Computed values

Formula & Space group & Case & Functional & Result \\
\hline
2H-MoS2 & - & Na on the Mo site & DD-RSH-CAM & zero phonon line (hole capture at charge -2) 0.96 eV; relaxation energy (hole capture at charge -2) 0.04 eV; emission peak if radiative (hole capture at charge -2) 0.92 eV; emission width at 300 K (hole capture at charge -2) 0.11 eV \\
tolovkite (IrSbS) & P213, no. 198 & (110) face, outermost layer S, subsurface Ir & DFT (r2SCAN) & surface energy 1.56 J/m2 \\